PBEsol ΔSCF on r²SCAN+rVV10 geometries run on bare monoclinic HfO2(001), Si atom (in C4H13N2Si; bonded to H and 2 N, and to O of the surface) of reacted SiH(NMe2)3 (split into C4H13N2Si (on Hf and O) and C2H6N (on Hf)), coverage 0.95 per nm² (remark: its lab check passed, but had no case like this; the surface is metastable, as it has a lower form; other products may be lower) finished: EB(Si 2p3/2) (adsorbate-free surface E_vac = 0, calibrated to one experimental line) = 106.65 eV
r²SCAN+rVV10 run on α-cristobalite SiO₂(101) surface with 2.4 trimethylsiloxy and 2.4 OH groups per nm², band of the antisymmetric C-H stretch of CH3 bonded to Si (10 modes per cell) at the reacting site after the step O-H* + SiMe3(NMe2) → O-SiMe3* + HNMe2, 1.6 nm² surface cell (remark: not checked against measurements; one of several forms of this termination; the product may have lower forms) finished: infrared intensity I⊥ (per cell, field perpendicular to the surface plane) = 14 km/mol